compound & symmetry & system & method & result \\
\hline
PdCu₂Te₆ & P-31m & - & r2SCAN & lattice parameter a 6.978 Å; cell length c 5.134 Å; ρ 7.662 g/cm^3; average distance from each atom to its closest neighbor 2.706 Å; shortest Cu nearest-neighbour distance 2.708 Å; maximum distance from Cu to its first-shell neighbors 2.708 Å \\
C₇H₅F₂NO & P2₁ & at 4 GPa & HSE06+D3(BJ) & calculated bandgap 4.41 eV \\
Sn₆CuTe₂ & P-62m & - & PET-MAD-S 1.6 (machine-learned potential) & lowest zone-center optical phonon frequency (negative if imaginary) -56.63 cm^-1 \\
Sc4RuCo & P4/mmm & +0.5% biaxial strain in the (001) plane & r2SCAN & DOS within ~0.2 eV of EF 0.388 states/eV per atom; spin polarization near the Fermi level 56.48 %; largest single-site spin moment (m_max) 1.326 Bohr magnetons \\